## orthorhombic CuO5Sr4 (Pmmn, No. 59)
r²SCAN results
calculated density: 5.26 g/cm3
formation energy ΔE_cp relative to the most competing phases: 10 meV atom⁻¹
E_coh: 5.10 eV per atom

## tetragonal Ru3Si (P4/mmm, No. 123)
r²SCAN results
calculated density: 10.58 g/cm3
formation energy ΔE_cp relative to the most competing phases: 126 meV atom⁻¹
E_coh: 6.09 eV per atom
total density of states (TDOS) at E_F: 0.65 per eV per atom

## orthorhombic GaH2Nb10Sn7V14 (Pmm2, No. 25)
r²SCAN results
calculated density: 7.76 g/cm3
formation energy ΔE_cp relative to the most competing phases: 60 meV atom⁻¹
E_coh: 4.87 eV per atom
total density of states (TDOS) at E_F: 0.61 per eV per atom

## Bi3NiO6 (P63/mcm)
r²SCAN+U+rVV10 results
calculated density: 8.09 g/cm3
formation energy ΔE_cp relative to the most competing phases: 231 meV atom⁻¹
total density of states (TDOS) at E_F: 0.37 per eV per atom

## orthorhombic O6PtTi2 (Pbcn, No. 60)
r²SCAN results
calculated density: 6.84 g/cm3
formation energy ΔE_cp relative to the most competing phases: 33 meV atom⁻¹
E_coh: 5.96 eV per atom

## Ni2Rh2O5 (C2/m)
r²SCAN+U results
calculated density: 7.04 g/cm3
formation energy ΔE_cp relative to the most competing phases: 93 meV atom⁻¹

## Ni5O4(AsO4)2 (C2)
r²SCAN+U results
calculated density: 5.22 g/cm3
formation energy ΔE_cp relative to the most competing phases: 96 meV atom⁻¹

## orthorhombic BMnW (Fmmm, No. 69)
r²SCAN results
calculated density: 12.15 g/cm3
formation energy ΔE_cp relative to the most competing phases: 139 meV atom⁻¹
E_coh: 6.02 eV per atom
total density of states (TDOS) at E_F: 0.50 per eV per atom

## orthorhombic As2O2Sr5 (Pbam, No. 55)
r²SCAN results
calculated density: 4.49 g/cm3
E_coh: 4.34 eV per atom

## orthorhombic Sc4Si (Cmcm, No. 63)
r²SCAN results
calculated density: 3.03 g/cm3
formation energy ΔE_cp relative to the most competing phases: 107 meV atom⁻¹
E_coh: 4.48 eV per atom
total density of states (TDOS) at E_F: 0.85 per eV per atom

## trigonal Fe2Se3 (P-3m1, No. 164)
r²SCAN results
calculated density: 5.51 g/cm3
E_coh: 3.69 eV per atom
total density of states (TDOS) at E_F: 0.40 per eV per atom

## tetragonal GaIr2Mn (P4/mmm, No. 123)
r²SCAN results
calculated density: 15.24 g/cm3
formation energy ΔE_cp relative to the most competing phases: 22 meV atom⁻¹
E_coh: 5.56 eV per atom
total density of states (TDOS) at E_F: 0.38 per eV per atom

## PbYO (R-3m), no spin
r²SCAN+rVV10 results
calculated density: 7.96 g/cm3
E_coh: 5.63 eV per atom
total density of states (TDOS) at E_F: 0.499 per eV per atom

## orthorhombic O8Rh3W (Immm, No. 71)
r²SCAN results
calculated density: 8.01 g/cm3
formation energy ΔE_cp relative to the most competing phases: 7 meV atom⁻¹
E_coh: 5.30 eV per atom
total density of states (TDOS) at E_F: 0.13 per eV per atom

## monoclinic Al3NbO6 (C2/m, No. 12)
r²SCAN results
calculated density: 4.38 g/cm3
formation energy ΔE_cp relative to the most competing phases: 58 meV atom⁻¹
E_coh: 6.49 eV per atom

## CaSnO2 (P21/c), no spin
r²SCAN results
calculated density: 4.63 g/cm3
E_coh: 5.06 eV per atom

## monoclinic Cu3O4Ta (C2/c, No. 15)
r²SCAN results
calculated density: 7.02 g/cm3
formation energy ΔE_cp relative to the most competing phases: 127 meV atom⁻¹
E_coh: 5.39 eV per atom

## Mg2O(SO4) (I41/amd)
r²SCAN+U+rVV10 results
calculated density: 3.03 g/cm3

## monoclinic CuO2Ru (P2_1/m, No. 11)
r²SCAN+U results
calculated density: 7.18 g/cm3
formation energy ΔE_cp relative to the most competing phases: 112 meV atom⁻¹

## monoclinic FeMn9 (C2/m, No. 12)
r²SCAN results
calculated density: 6.49 g/cm3
formation energy ΔE_cp relative to the most competing phases: 18 meV atom⁻¹
E_coh: 3.35 eV per atom
total density of states (TDOS) at E_F: 0.61 per eV per atom

## trigonal N16S8ScTi15 (P3m1, No. 156)
r²SCAN results
calculated density: 4.24 g/cm3
E_coh: 5.97 eV per atom
total density of states (TDOS) at E_F: 0.111 per eV per atom

## La2Sc3Ni5 (P21/m)
r²SCAN results
calculated density: 6.35 g/cm3
formation energy ΔE_cp relative to the most competing phases: 29 meV atom⁻¹
E_coh: 4.69 eV per atom
total density of states (TDOS) at E_F: 0.66 per eV per atom

## Ba4Ni2O7 (C2/m)
r²SCAN results
calculated density: 6.30 g/cm3
formation energy ΔE_cp relative to the most competing phases: 17 meV atom⁻¹
E_coh: 5.09 eV per atom
total density of states (TDOS) at E_F: 0.12 per eV per atom

## Ba2Mn3CuAs3Te (P4/nmm)
r²SCAN results
calculated density: 5.87 g/cm3
formation energy ΔE_cp relative to the most competing phases: 64 meV atom⁻¹
E_coh: 3.80 eV per atom